First-principles data

r²SCAN gives a suspended 0.57 nm diameter [001]-oriented nanowire of orthorhombic nickel monosilicide (NiSi) (No. 62) (12 atoms per repeat, as Ni6Si6) (remark: partly reconstructed from the ideal cut; magnetic here, unlike the bulk, perhaps spuriously; functionals differ widely on its moments; its moments gain little, and may vanish with more k-points) a Fermi-level DOS per atom of 0.567 states/(eV atom).

RPBE on rescaled r²SCAN geometries gives a free-standing 0.58 nm diameter [110] nanowire of MoSi2 (I4/mmm) (9 atoms per repeat, as Mo3Si6) (remark: partly reconstructed from the ideal cut) a smeared DOS at E<sub>F</sub> (Fermi level inside the gap) of 0.0239 states/(eV atom).

PBEsol on rescaled r²SCAN geometries predicts that an unsupported 4.01-nm-thick nanosheet with (110) faces, made of cubic molybdenum (Mo) (No. 229) (18 atomic layers) has a Fermi-level DOS per atom of 0.641 states/(eV atom).

PBEsol on rescaled r²SCAN geometries gives an unsupported 0.41-nm-thick nanosheet with (110) faces, made of cubic ruthenium monosilicide (RuSi) (No. 221) (2 atomic layers) a Fermi-level DOS per atom of 0.732 states/(eV atom).

r²SCAN on rescaled PBEsol geometries predicts that an unsupported 0.8-nm-thick nanosheet with (110) faces, made of cubic cobalt monoaluminide (CoAl) (No. 221) (4 atomic layers, with 8.9 F atoms/nm² adsorbed in an ordered layer on the top face) has a Fermi-level DOS normalized per conductor atom of 0.673 states/(eV atom).

PBEsol gives randomly distributed substitutional Cu on Al sites in monoclinic CuAl (No. 12) (6.0 per 100 lattice sites, or 12% of the Al sites) a Fermi-level DOS per atom of 0.23 states/(eV atom).

r²SCAN gives an unsupported 0.99-nm-thick nanosheet with (110) faces, made of tetragonal copper dialuminide (CuAl<sub>2</sub>) (No. 140) (9 atomic layers, both faces Al-terminated and cut 1.35 Å above the next Al layer) a Fermi-level DOS per atom of 0.364 states/(eV atom).

PBEsol + non-self-consistent spin-orbit coupling on rescaled r²SCAN geometries gives a free-standing 0.81 nm diameter [111] nanowire of RhAl (Pm-3m) (20 atoms per repeat, as Al10Rh10) a Fermi-level DOS per atom of 0.339 states/(eV atom).